Computed values

| compound | symmetry | theory | result |
|---|---|---|---|
| Cs3SrCu2(SCN)7 | No. 121 | r2SCAN | volume 21.7 Å³ per atom |
| Rb3La2SmTe6 | No. 12 | r2SCAN+rVV10 | dNN(Sm–Te) 3.16 angstrom; dNN(La–Te) 3.24 angstrom; dNN(Rb–Te) 3.62 angstrom |
| Sr2PdAu3Zn4 | No. 115 | r2SCAN | stiffness matrix element C11 103 GPa; stiffness matrix element C12 49.6 GPa; stiffness matrix element C13 73.5 GPa; stiffness matrix element C33 90.6 GPa; stiffness matrix element C44 19.7 GPa; stiffness matrix element C66 4.7 GPa |
| Rb3PaU2Te6 | No. 12 | r2SCAN+rVV10 | per-atom electron population of the occupied U(5f) states 3.1; normalized first moment of the occupied U 5f projected density of states about EF -0.92 eV; per-atom electron population of the occupied Te(5s) states 1.7; normalized first moment of the occupied Te 5s projected density of states about EF -11.55 eV; per-atom electron population of the occupied Te(5p) states 4.6; normalized first moment of the occupied Te 5p projected density of states about EF -3.23 eV |